First-principles data

When BaCaSiO4 [P212121] is calculated with HSE06 hybrid DFT, the calculated bandgap is 6.77 eV.

We ran HSE06 hybrid DFT on tetragonal SrHgMo2O8 [I-4] and found that its calculated bandgap is 3.23 eV.